First-principles data

r²SCAN (VASP, relaxed) predicts that B_Si at the a-Ti₀.₃₃Si₀.₆₇/Si contact (sample 3, plane 1, site 3, neighbours: 1 Ti, 4 Si) has a dopant segregation energy referenced to the bulk of -0.436 eV, an electron SBH shift of 0.267 eV and a dopant-induced volume change of -10.2 Å3.

PET-MAD (a learned potential) predicts that S migrating along Si²⁺–O–Si³⁺ at the Si(110)/SiO₂ interface (model C, across site 4, Si–O–Si angle of 132°) has a net energy change on hopping of -0.204 eV and a migration energy of 0.00256 eV.